First-principles data

crystal, symmetry, system, functional, remark, result
hexagonal TaSi2, #180, "iridium diffusing by the vacancy mechanism, substituting for Si, as a complex with a vacant Si site", r²SCAN, -, iridium Bader net charge in the minimum-energy state -1.30 e; Ir magnetic moment in the lowest-energy configuration 0 μ_B; ground-state relaxation volume 0.3 Å^3; closest Ir-Si contact in the lowest-energy structure 2.50 Å; closest Ir-Ta contact in the lowest-energy structure 2.59 Å
adsorbate-free Ir (111) facet, -, "surface Ir atom (bonded to 9 Ir, and to C of the adsorbate; 0.1 Å above the adsorbate-free surface's top heavy atom) beside the adsorbed product of the step AlMe2(OiPr) → AlMe(OiPr)* + Me*, coverage 0.98 × 10¹⁴ cm⁻²", r2SCAN on r2SCAN+rVV10 geometries, the product may have lower forms, "ground-state Bader charge of Ir 0.08 e; Bader charge on core-ionised Ir, counting the hole's positive charge -0.11 e"
cubic AlRh, #221, iridium on the rhodium site (IrRh), r²SCAN, -, Ir Bader charge -2.81 e; μ(Ir) 0 μ_B; Ω_rel 0.5 Å^3; d_min(Ir-Al) 2.58 Å; d_min(Ir-Rh) 2.98 Å
cubic ZrN, #225, iridium diffusing interstitially, r²SCAN, -, Bader charge on Ir at the saddle point -0.30 e; transition-state iridium magnetic moment 0 μ_B; relaxation volume at the saddle point 25.6 Å^3; nearest iridium-nitrogen distance at the transition state 2.02 Å; nearest iridium-zirconium distance at the transition state 2.26 Å